## Cu2MgSnTe4(103) in I-4, Sn termination above Te, from the bulk band edges
r2SCAN+rVV10 results
ionization potential (IP): 4.97 eV

## CsTbS2(10-11) in R-3m, a half-occupied layer of Cs termination above S, from the bulk band edges
HSE results
remark: 4f levels left out
ionization potential (IP): 4.57 eV

## PbBPO5 in P3121, (10-10) surface, ending in O over O and PbP, from the bulk band edges
HSE results
ionization potential (IP): 9.07 eV

## ordered CdTe0.5Se0.5(112) in P-4m2, Cd termination above CdTeSe, from the bulk band edges
r2SCAN+rVV10 results
ionization potential (IP): 5.65 eV